DFT results

| Formula | Symmetry | Case | Method | Remark | net magnetization [μB/atom] |
|---|---|---|---|---|---|
| FeIn | P4/mmm | - | r2SCAN meta-GGA | doubtful: it relaxed to a cell whose proportions differ from the given one's by over 8% | 1.27 |
| Zn₄FeMn | P4/mmm | under uniaxial strain of +1.6% in the [100] direction | DFT (PBEsol) | - | 0.80 |
| Co5Si | Cmmm | - | PBEsol+SOC | - | 0.93 |
| ZnCoSr₂O₂Se₂ | P3m1 | under uniaxial strain of -0.5% in the [11-20] direction | BLYP | not the ground state | 0.38 |
| FeGe₂ | I4/mcm | at 9 gigapascals | HSE06 hybrid DFT | - | 0.67 |
| MnRuPdAl | F-43m | - | DFT-LDA | not the ground state | 0.98 |
| Ir₂Fe | P-3m1 | - | DFT (PBEsol) | - | 0.78 |
| Ga₂MoVSc₂ | P-4m2 | - | r2SCAN meta-GGA | doubtful | 0.10 |